DFT results

| compound | case | functional | remark | ¹⁴N HFC principal value A_ii (lowest in magnitude) [MHz] | ¹⁴N principal hyperfine coupling constant (middle by magnitude) [MHz] | largest-magnitude principal component of the nitrogen-14 hyperfine interaction [MHz] | core-polarization contribution to the ¹⁴N isotropic hyperfine coupling constant [MHz] |
|---|---|---|---|---|---|---|---|
| beta-trisilicon tetranitride | complex formed by germanium at the silicon position and an oxygen interstitial defect (Ge_Si–O_i), charge -1, spin 1/2, about C1 symmetry, nucleus: N with 3 Si at 1.73 to 1.75 Å, 4.88 Å from the atom with the most spin | HSE | this charge is never the stable one | 0.66 | 0.68 | 2.04 | -0.36 |